Simulation summary

## FePd2Al3 (space group P4/mmm, no. 123)
AM05 results
density of states within about 0.2 eV of the Fermi level: 0.473 states/eV per atom

## Mo4HfSiN2 (space group P-6m2, no. 187)
r²SCAN+rVV10 results
density of states within about 0.2 eV of the Fermi level: 0.746 states/eV per atom

## Sc4BiSe3 (space group Pmmm, no. 47)
GGA-PBEsol results
density of states within about 0.2 eV of the Fermi level: 0.550 states/eV per atom

## Mg2Zr2AgPdIn2 (space group P-4m2, no. 115)
DFT-LDA results
density of states within about 0.2 eV of the Fermi level: 0.419 states/eV per atom

## TiCuPt3Al (space group Amm2, no. 38)
GGA-PBEsol results
density of states within about 0.2 eV of the Fermi level: 0.584 states/eV per atom

## RhNi2Cu2Al5 (space group P4mm, no. 99)
PBEsol+SOC results
density of states within about 0.2 eV of the Fermi level: 0.350 states/eV per atom

## Y4SeTe2 (space group R-3m, no. 166)
r2SCAN meta-GGA results
density of states within about 0.2 eV of the Fermi level: 0.877 states/eV per atom
shear modulus (Hill average): 31.96 GPa
Young's modulus (Hill average): 81.55 GPa
elastic constant C11: 101.5 GPa
elastic constant C12: 27.57 GPa
elastic constant C13: 47.04 GPa

## CoRu2Sb (space group Fm-3m, no. 225), +3% biaxial (111) strain at constant perpendicular cell length
v2-sregTM results
density of states within about 0.2 eV of the Fermi level: 0.711 states/eV per atom
mean Fermi velocity: 2.896 10⁵ m/s
spin polarisation near the Fermi level: 58.98 %
largest spin moment on one atom: 1.792 μB

## Fe3PtNi4 (space group Pmmm)
r2SCAN meta-GGA results
density of states within about 0.2 eV of the Fermi level: 0.655 states/eV per atom
spin polarisation near the Fermi level: -55.64 %
largest spin moment on one atom: 3.133 μB

## NiIrCu6 (space group P4/mmm, no. 123)
DFT-LDA results
density of states within about 0.2 eV of the Fermi level: 0.728 states/eV per atom

## Pd2CuSn (space group Fm-3m)
GGA-PBEsol results
density of states within about 0.2 eV of the Fermi level: 0.384 states/eV per atom
mean Fermi velocity: 9.130 10⁵ m/s

## Co4Ag3 (space group I4/mmm, no. 139)
r2SCAN meta-GGA results
density of states within about 0.2 eV of the Fermi level: 0.582 states/eV per atom
spin polarisation near the Fermi level: -61.32 %
largest spin moment on one atom: 1.874 μB

## nickel disulfide (NiS2) (space group P63mc, no. 186)
rVV10 results
density of states within about 0.2 eV of the Fermi level: 0.386 states/eV per atom
shear modulus (Hill average): 22.95 GPa
Young's modulus (Hill average): 60.66 GPa
elastic constant C11: 165.7 GPa
elastic constant C12: 63.67 GPa
elastic constant C13: 26.97 GPa

## Ir3Au (space group I4/mmm, no. 139), same cell size and shape as Ir3Rh
GGA-PBEsol results
density of states within about 0.2 eV of the Fermi level: 0.996 states/eV per atom

## Nb2PtCo3 (space group R-3m, no. 166)
r2SCAN meta-GGA results
density of states within about 0.2 eV of the Fermi level: 1.373 states/eV per atom

## Sr5Cu (space group P4/mmm)
r2SCAN meta-GGA results
density of states within about 0.2 eV of the Fermi level: 1.059 states/eV per atom

## RhPt5Ru4 (space group P4/mmm), on the lattice of RhPt5Cu4
HISS results
remark: doubtful
density of states within about 0.2 eV of the Fermi level: 0.862 states/eV per atom

## CaAuBi (space group P63mc, no. 186)
LAK results
density of states within about 0.2 eV of the Fermi level: 0.186 states/eV per atom

## Au5Zn4Sn (space group P4/mmm)
HSE06 hybrid DFT results
remark: doubtful
density of states within about 0.2 eV of the Fermi level: 0.233 states/eV per atom

## MnZn2 (space group P4/mmm, no. 123)
GGA-PBEsol results
remark: not the ground state
density of states within about 0.2 eV of the Fermi level: 0.773 states/eV per atom
mean Fermi velocity: 3.753 10⁵ m/s
spin polarisation near the Fermi level: -54.57 %
shear modulus (Hill average): 39.67 GPa
Young's modulus (Hill average): 102.3 GPa
elastic constant C11: 149.5 GPa

## RuMoN2 (space group R-3m), on the lattice of TiMoN2
GGA-PBEsol results
density of states within about 0.2 eV of the Fermi level: 0.919 states/eV per atom
mean Fermi velocity: 3.323 10⁵ m/s

## MnWC2 (space group P63/mmc, no. 194), same cell size and shape as MnWN2
GGA-PBEsol results
density of states within about 0.2 eV of the Fermi level: 0.513 states/eV per atom
magnetocrystalline anisotropy (positive for an easy axis): -0.019 meV/atom
magnetocrystalline anisotropy per volume (positive for an easy axis): -0.325 MJ/m³
orbital moment of the most magnetic element: -0.002 μB

## Ru2NiAl3 (space group P4/mmm, no. 123), uniaxial strain ∥ [001]: -0.8%
GGA-PBEsol results
density of states within about 0.2 eV of the Fermi level: 0.574 states/eV per atom
energy relative to the unstrained cell: 0.804 meV/atom
uniaxial stress, positive in tension: -2.056 GPa

## Fe5CoPd2Ni2 (space group P4/mmm, no. 123), +2% biaxial (001) strain at constant perpendicular cell length
GGA-PBEsol results
density of states within about 0.2 eV of the Fermi level: 0.887 states/eV per atom
spin polarisation near the Fermi level: -63.31 %
largest spin moment on one atom: 2.953 μB
energy relative to the unstrained cell: 10.12 meV/atom
mean in-plane stress, positive in tension: 6.757 GPa